{"compound": "rhombohedral In2 S1 Te1", "space_group": "R3̄m", "method": "r2SCAN", "formation energy [eV/atom]": -0.43}
{"compound": "tetragonal O6 Sb1 Sr2 V1", "space_group": "P4/mmm", "method": "r²SCAN+rVV10", "remark": "doubtful: it includes the strain energy of another functional's geometry", "formation energy [eV/atom]": -2.70}
{"compound": "monoclinic As3 Ga2 In4 Sb3", "space_group": "C2", "method": "r2SCAN", "formation energy [eV/atom]": -0.30}
{"compound": "rhombohedral Co3 Ge1 Ni1 Si3", "space_group": "R3", "method": "PW91", "remark": "doubtful: it includes the strain energy of another functional's geometry", "formation energy [eV/atom]": -0.41}
{"compound": "Au2GeS3", "space_group": "Imm2", "method": "PET-OMat-S (machine-learned potential)", "formation energy [eV/atom]": -0.04}
{"compound": "hexagonal B1 Ga1 Sb2", "space_group": "P6̄m2", "method": "PBE", "remark": "doubtful: it includes the strain energy of another functional's geometry", "formation energy [eV/atom]": 0.80}
{"compound": "NbWTe4", "space_group": "P-6m2", "method": "PBE", "remark": "doubtful: it includes the strain energy of another functional's geometry", "formation energy [eV/atom]": -0.24}
{"compound": "orthorhombic P1 Sb1 Si1 Zn1", "space_group": "Pmm2", "method": "PBE", "formation energy [eV/atom]": -0.05}